Computed values

r²SCAN+rVV10 run on Ti5Si3 (space group P63/mcm), Sn substituting for Si, 1 in 12 finished: average DOS within approximately ±0.4 eV of the Fermi level = 0.654 states/eV per atom
r²SCAN+SOC run on trigonal Mo₄Ta₅ (space group P-3m1), point defect Hf_{Ta} (site 3 of 3), 1 out of 20 finished: average DOS within approximately ±0.4 eV of the Fermi level = 0.817 states/eV per atom
vdW-DF run on AgCu5 (space group P4/mmm) finished: average DOS within approximately ±0.4 eV of the Fermi level = 0.277 states/eV per atom
DFT (r2SCAN) run on YNp3H8 (space group Pm-3m) (remark: doubtful: the cells may be in different spin or electronic states, so their differences needn't come from the stated change) finished: average DOS within approximately ±0.4 eV of the Fermi level = 0.493 states/eV per atom, spin polarization near E_F = 46.39 %, maximum site-projected spin moment = 3.363 Bohr magnetons, mixing energy relative to NpH₂ and YH₂ in the Fm-3m structure = -38.27 meV atom⁻¹
MS-PBEl run on orthorhombic GeIr₆Zn₅ (space group Cmmm) finished: average DOS within approximately ±0.4 eV of the Fermi level = 0.517 states/eV per atom
MS-B86bl run on CaZn2AlSi (space group I-4m2) finished: average DOS within approximately ±0.4 eV of the Fermi level = 0.220 states/eV per atom
SOGGA run on monoclinic Fe₃Mn₂Ni₈Pt₃ (space group Pm), point defect Ag_{Mn} (next to 1 Fe, 1 Mn, 8 Ni and 2 Pt), 1 out of 4 finished: average DOS within approximately ±0.4 eV of the Fermi level = 0.975 states/eV per atom, spin polarization near E_F = -25.23 %, cell spin magnetic moment = 38.65 Bohr magnetons, maximum site-projected spin moment = 3.430 Bohr magnetons
DFT (LDA) run on hexagonal AsCrTi (space group P-62m), point defect Al_{As} (next to 6 Cr and 3 Ti), 1 out of 9 finished: average DOS within approximately ±0.4 eV of the Fermi level = 0.874 states/eV per atom, maximum site-projected spin moment = 0.004 Bohr magnetons
DFT-PBEsol run on hexagonal Al₃CoTa₂ (space group P6₃/mmc) finished: average DOS within approximately ±0.4 eV of the Fermi level = 0.684 states/eV per atom, polycrystalline shear modulus in the Voigt-Reuss-Hill approximation = 119.5 GPa, Young's modulus (Voigt–Reuss–Hill average) = 294.5 GPa, stiffness matrix element C11 = 333.2 GPa, stiffness matrix element C12 = 92.13 GPa, stiffness matrix element C13 = 116.6 GPa
DFT (r2SCAN) run on Mg3Y4Ir (space group P4/mmm), neutral Y vacancy (14-fold site), 32-atom cell finished: average DOS within approximately ±0.4 eV of the Fermi level = 0.771 states/eV per atom
r²SCAN+SOC run on monoclinic Au₅Ga₂Pb₂ (space group C2/m) finished: average DOS within approximately ±0.4 eV of the Fermi level = 0.338 states/eV per atom
rVV10 run on TaMo3Se6Te2 (space group Cm), neutral Te vacancy (next to 1 Mo and 2 Ta), 24-atom cell (remark: doubtful: the average over energy may be far from the value at the Fermi level itself, and can even change the other way) finished: average DOS within approximately ±0.4 eV of the Fermi level = 0.228 states/eV per atom
DFT-PBEsol run on Sc8GeAs5 (space group I-4), Nb substituting for Sc (site 2 of 2), 1 in 16 finished: average DOS within approximately ±0.4 eV of the Fermi level = 0.773 states/eV per atom
DFT (r2SCAN) run on orthorhombic As₄AuBa₂Cu₃ (space group C222) finished: average DOS within approximately ±0.4 eV of the Fermi level = 0.359 states/eV per atom
AM05 run on tetragonal Ag₆SbSn (space group P4/mmm), point defect In_{Sn}, 1 out of 4 finished: average DOS within approximately ±0.4 eV of the Fermi level = 0.296 states/eV per atom
DFT-PBEsol run on hexagonal Co₃SiTi₂ (space group P6₃/mmc) finished: average DOS within approximately ±0.4 eV of the Fermi level = 1.069 states/eV per atom
WC run on tetragonal Ga₁₁Ti₅ (space group P4mm), point defect Cd_{Ga} (site 7 of 7), Cd doping level: 9.09% finished: average DOS within approximately ±0.4 eV of the Fermi level = 0.440 states/eV per atom
LDA (VWN) run on AlB2-type B₂W (space group P6/mmm) finished: average DOS within approximately ±0.4 eV of the Fermi level = 0.445 states/eV per atom
DFT-PBEsol run on trigonal Pt₃Sc₂Sn (space group P-3m1) finished: average DOS within approximately ±0.4 eV of the Fermi level = 0.495 states/eV per atom
rev-vdW-DF2 run on ScAuGa (space group P-6m2), neutral Sc vacancy (site 1 of 2), 36-atom cell (remark: doubtful) finished: average DOS within approximately ±0.4 eV of the Fermi level = 0.505 states/eV per atom
hybrid DFT (HSE06) run on cubic Cr₂MnTi (space group F-43m) finished: average DOS within approximately ±0.4 eV of the Fermi level = 0.627 states/eV per atom
MS-B86bl run on tetragonal Ca₂Pt₃RuSi₄ (space group P-4m2), neutral point defect Ru_{Pt} (5-fold site), calculated in a cell of 30 atoms finished: average DOS within approximately ±0.4 eV of the Fermi level = 0.407 states/eV per atom
DFT (LDA) run on orthorhombic AgCu₄Ga₃Y₂ (space group C222), point defect Si_{Ga} (4-fold site), 1 out of 9 finished: average DOS within approximately ±0.4 eV of the Fermi level = 0.525 states/eV per atom
vdW-DF2 run on hexagonal Al₃Ti₂Zn (space group P6₃/mmc), neutral point defect v_{Ti}, calculated in a cell of 36 atoms finished: average DOS within approximately ±0.4 eV of the Fermi level = 0.655 states/eV per atom
r²SCAN+D3(BJ)+SOC run on tetragonal Ag₂La₅Sb (space group I4/mcm) finished: average DOS within approximately ±0.4 eV of the Fermi level = 1.189 states/eV per atom
DFT-PBEsol run on tetragonal BaPt₄Si₄ (space group I4/m), point defect Cs_{Ba}, 1 out of 4 finished: average DOS within approximately ±0.4 eV of the Fermi level = 0.245 states/eV per atom
DFT (r2SCAN) run on rhombohedral C₅HfWZr₃ (space group R3m), neutral point defect v_{C} (site 4 of 5), calculated in a cell of 30 atoms finished: average DOS within approximately ±0.4 eV of the Fermi level = 0.192 states/eV per atom
optB88-vdW run on Au5Sn (space group R32), Re substituting for Sn, 1 in 4 finished: average DOS within approximately ±0.4 eV of the Fermi level = 0.438 states/eV per atom
DFT (LDA) run on hexagonal CaNi₃Si₂ (space group P6/mmm), point defect Zr_{Ca}, 1 out of 6 finished: average DOS within approximately ±0.4 eV of the Fermi level = 0.594 states/eV per atom
DFT-PBEsol run on hexagonal FeGe (space group P6/mmm), Al substituting for Fe, 1 in 18 finished: average DOS within approximately ±0.4 eV of the Fermi level = 0.821 states/eV per atom, spin polarization near E_F = -47.11 %, cell spin magnetic moment = 19.93 Bohr magnetons, maximum site-projected spin moment = 1.616 Bohr magnetons
hybrid DFT (HSE06) run on Pt3Ag5 (space group R-3m) finished: average DOS within approximately ±0.4 eV of the Fermi level = 0.296 states/eV per atom
DFT (r2SCAN) run on Hf2NiAl3 (space group R-3m), neutral Hf vacancy, 24-atom cell finished: average DOS within approximately ±0.4 eV of the Fermi level = 0.650 states/eV per atom